r²SCAN+U, at 0 K, by one route gives ordered W0.125Mo0.875O3 (R3, #146) a spontaneous polarisation of 95.2 μC/cm².